Computed values

compound; symmetry; system; functional; remark; result
As4HfZr; Pmn21; -; LDA; -; longest distance from Zr to its first shell of neighbours 2.928 Å
Si2TiZr; Pmc21; -; LDA; -; longest distance from Zr to its first shell of neighbours 2.842 Å
O8Ti3Zr; C222; -1.5% axial strain in the [001] direction; PBEsol; -; "longest distance from Zr to its first shell of neighbours 2.115 Å; mean transverse strain 0.655 %"
GeSi2Ti2Zr; Cmmm; P = 10 GPa; PBE; -; "longest distance from Zr to its first shell of neighbours 2.958 Å; change in volume -7.561 %"
CNZr2; C2/m; ε_biax = +3.6% in the (001) plane; PBE; -; "longest distance from Zr to its first shell of neighbours 2.447 Å; strain normal to the (001) plane -1.701 %"
HfSi2Zr; P21/m; ε_biax = -0.5% in the (001) plane; PBE; -; "longest distance from Zr to its first shell of neighbours 2.914 Å; strain normal to the (001) plane 0.414 %"
HfO8TiZr2; C222; -1.6% axial strain in the [001] direction; PBEsol; -; "longest distance from Zr to its first shell of neighbours 2.169 Å; mean transverse strain 0.684 %"
PtSi4Ti2Zr; Pm; +3% axial strain in the [010] direction; PBE; -; "longest distance from Zr to its first shell of neighbours 2.720 Å; mean transverse strain -1.212 %"
Cu4GeHgZr4; Cmmm; ε_biax = -0.5% in the (010) plane; PBEsol; -; "longest distance from Zr to its first shell of neighbours 3.258 Å; strain normal to the (010) plane 0.457 %"
C3Hf2N3Zr4; C2/m; ε_biax = -1.2% in the (100) plane; PBE; -; "longest distance from Zr to its first shell of neighbours 2.355 Å; strain normal to the (100) plane 0.675 %"
Ba2ZrTiSe6; Pmm2; at 3 GPa; PBE; -; "longest distance from Zr to its first shell of neighbours 2.643 Å; change in volume -4.854 %"
Zr8CN7; C2/m; +2.4% uniaxial strain along [100]; PBE; -; "longest distance from Zr to its first shell of neighbours 2.354 Å; mean transverse strain -0.608 %"
HfO8Zr3; Cmmm; P = 6 GPa; PBEsol; -; "longest distance from Zr to its first shell of neighbours 2.181 Å; change in volume -2.185 %"
BaO6PbZr2; Amm2; -; PBEsol; -; longest distance from Zr to its first shell of neighbours 2.155 Å
HfO4Zr; Pmmn; +3% axial strain in the [010] direction; PBE; -; "longest distance from Zr to its first shell of neighbours 2.105 Å; mean transverse strain -0.931 %"
KO6ScZr2; Pmm2; P = 12 GPa; PBEsol; -; "longest distance from Zr to its first shell of neighbours 2.062 Å; change in volume -9.618 %"
InLiNiZr2; Cmmm; ε_biax = -1% in the (001) plane; PBE; doubtful; longest distance from Zr to its first shell of neighbours 3.543 Å
ZrO2; Pca21; +1.2% uniaxial strain along [100]; r2SCAN; -; "longest distance from Zr to its first shell of neighbours 2.294 Å; mean transverse strain -0.270 %"
Hf2O8SnZr; P1; +0.8% axial strain in the [001] direction; PBEsol; -; "longest distance from Zr to its first shell of neighbours 2.319 Å; mean transverse strain -0.226 %"
Hf2ZrTiO8; Pm; -2.4% uniaxial strain along [001]; PBEsol; -; "longest distance from Zr to its first shell of neighbours 2.302 Å; mean transverse strain 0.897 %"
Pb5Hf4ZrO15; Cmm2; +2% biaxial strain in the (001) plane; PBE; -; "longest distance from Zr to its first shell of neighbours 2.184 Å; strain normal to the (001) plane -1.796 %"
Si4Ti3Zr; Cmc21; ε_biax = -1.5% in the (100) plane; r2SCAN; -; "longest distance from Zr to its first shell of neighbours 2.809 Å; strain normal to the (100) plane 1.057 %"
HfO6Pb2Zr; Pmm2; ε_biax = +2% in the (001) plane; r2SCAN; -; "longest distance from Zr to its first shell of neighbours 2.176 Å; strain normal to the (001) plane -1.617 %"
HfMo2TaZr2; Imm2; ε_biax = +3% in the (001) plane; PBEsol; -; "longest distance from Zr to its first shell of neighbours 3.193 Å; strain normal to the (001) plane -3.427 %"